Calculated properties

HSE06 gives B occupying a lattice site of Si with additional H near the interface between a film of SiO2 and its Si(001) substrate (in the silicon, 7.8 Å away from interface 1) (remark: one site in one model; not checked against measurements) a passivation reaction energy referenced to molecular H2 (E_F at Si mid-gap, negative = exothermic) of 0.51 eV. HSE06 predicts that N_O-H complex near the a-Al2O3/a-InGa3Zn2O8 interface (d_int = 0.2 Å (in a-InGa3Zn2O8, from interface #1)) (remark: one site in one model; includes a wider rearrangement of the stack; an unsure charge correction; the passivant doesn't stay bonded at the defect; its depth differs with its charge; not checked against measurements) has a ΔE_pass relative to H2 molecules, E_F at mid-gap of a-InGa3Zn2O8 (negative = exothermic) of -2.20 eV. r2SCAN predicts that the near-interface V_Ga-3H complex at Al2O3 on GaN(0001) (at a depth of 3.4 Å in GaN, measured from interface 1 between its Ga face (0001) and Al2O3) (remark: one site in one model; the defect moves or rebonds away from this site; includes a wider rearrangement of the stack; not checked against measurements) has an energy of reaction for passivation, with the atomic chemical potential fixed by H2 molecules and E_F at the centre of the GaN band gap (negative if energy is released) of -6.66 eV. r2SCAN gives a C dangling bond (backed by three Si) with added H near the interface of nitrided SiO2 on 4H-SiC(11-20) (0.8 Å into the 4H-SiC from interface 1) (remark: one site in one model; a lower structure may be missing; the same calculation in HSE06 missed its lab check) a ΔE_r for passivation at E_F = (E_c + E_v)/2 of 4H-SiC (atoms exchanged with H2 molecules, negative = exothermic) of -2.04 eV.